DFT results

formula, case, method, calculated band gap [eV], measured
2H-AlP, "(11-20) facet, 3.9 Å thick", HSE06@PBE, 3.05, "bulk AlP (zinc blende, F-43m): band gap 2.43 eV (298 K)"